Simulation summary

GGA-PBEsol gives a neutral O interstitial in TaTi3Si4 in Pmmm (32-atom cell) an electronic density of states near the Fermi level (within about 0.4 eV) of 0.568 states/eV per atom.